Computed values

perovskite SrTiO3 with 1 Sc for Ti and 1 Ta for Ti in 8 formula units, lowest arrangement found, stress-free, space group Cm, pseudocubic axes a ≤ b ≤ c, single domain at 0 K and fixed strain by LDA (remark: the same calculation in r2SCAN+rVV10 missed its lab check; a very soft mode makes the permittivity uncertain along one axis; functionals give different space groups; the cell is polar, so this may be a frozen ferroelectric's response; omits the quantum motion that keeps real SrTiO3 non-polar) => lowest principal static dielectric constant 101, intermediate principal static relative permittivity 293, maximum static dielectric eigenvalue ε_max 960
hydrolytic scission of the Si–N linkage of Si(NHSiH3)(OSiH3)(OH)-NHSiH3, a molecular model of silicon oxynitride, facilitated by H3PO4 in aqueous medium, 3 additional explicit H₂O, etchant at 1 mol L⁻¹, associative reaction path by ωB97M-V/C-PCM//B3LYP-D4 (remark: this method missed its lab check) => Gibbs free energy of association of the separated reactants into the reactant complex at 25 °C 36.3 kJ/mol, Gibbs free energy of the first transition state (Si-O bond formation) relative to the separated reactants at 25 °C 56.2 kJ/mol, Gibbs free energy at 25 °C of adduct intermediate Int1 referenced to the infinitely separated reactants 42.7 kJ/mol, relative Gibbs energy of the adduct INT2 (25 °C, separated reactants as zero) 31.7 kJ/mol, Gibbs free energy of TS3 (Si-N bond cleavage) relative to the separated reactants at 25 °C 43.5 kJ/mol, free energy of the product complex with respect to the isolated reactants at 25 °C -24.6 kJ/mol
Si0.5Ge0.5(100)-(2×1) with H-capped dimers (one H per dimer atom) and adsorbed N2, undissociated, 0.82 molecules/nm² by r2SCAN+rVV10 (remark: not checked against measurements; one random arrangement of the alloy) => E_ads (negative for stable adsorption) -0.12 eV
adlayer of acac on Si-terminated CoSi2(111), 1.12 nm² cell, acac: acetylacetonate by r2SCAN+rVV10//rev-vdW-DF2 (remark: not checked against measurements) => average formation energy ΔE_form per adsorbed species at 0.9 adsorbates/nm², with gaseous CH4, H2O and H2 as references 4.79 eV, average formation energy ΔE_form per adsorbed species at 1.8 adsorbates/nm², with gaseous CH4, H2O and H2 as references 4.82 eV, average formation energy ΔE_form per adsorbed species at 2.7 adsorbates/nm², with gaseous CH4, H2O and H2 as references 4.94 eV
monoclinic HfO2(-111) fluorinated to 18.3 F atoms/nm², C atom (bonded to 3 H and N; one of 2 alike) of intact adsorbed SiMe3(NMe2), areal coverage of 0.76 per square nanometer by r2SCAN ΔSCF on r2SCAN+rVV10 geometries (remark: not checked against measurements; the surface is metastable, as it has a lower form; a bond of the surface opens) => binding-energy offset of the C 1s XPS peak from that of C bonded to 3 H and one N in gas-phase N-(trimethylsilyl)dimethylamine 1.53 eV, initial-state contribution to the C 1s core-level shift relative to C bonded to 3 H and N in gas-phase SiMe3(NMe2) 2.53 eV, final-state contribution to the C 1s core-level shift relative to C bonded to 3 H and N in gas-phase SiMe3(NMe2) -1.00 eV
substrate-free brookite-type TiO2 film ((010) orientation, 2 cation layers), indices in the a, b, c = 9.2, 5.4, 5.1 Å setting, adsorbate-free by LDA on r2SCAN+rVV10 geometries (remark: not checked against measurements; these methods wrongly put other TiO2 phases below rutile) => energy of the parent bulk crystal relative to bulk rutile (P42/mnm) -31.7 meV per cation
dissociation of an isolated HfOI2 molecule into HfOI and I⁻ upon capture of a free electron by CCSD(T)//ωB97X-D3(BJ) (remark: not checked against measurements) => thermodynamic energy threshold E_thr at 0 K 0.63 eV
bare Ru(0001), C atom (bonded to 2 H, C and S) of intact adsorbed BuSH, coverage 0.99 per nm² by r2SCAN ΔSCF on r2SCAN+rVV10 geometries (remark: not checked against measurements; at best metastable, as a reacted form is lower) => core-level C 1s binding-energy shift (relative to C bonded to 2 H, C and S in gaseous BuSH, after adding the adsorbate-free surface's work function) -1.30 eV, initial-state part of the C 1s shift (relative to C bonded to 2 H, C and S in gaseous BuSH, after adding the adsorbate-free surface's work function) 1.48 eV, final-state (screening) part of the C 1s shift (relative to C bonded to 2 H, C and S in gaseous BuSH, after adding the adsorbate-free surface's work function) -2.78 eV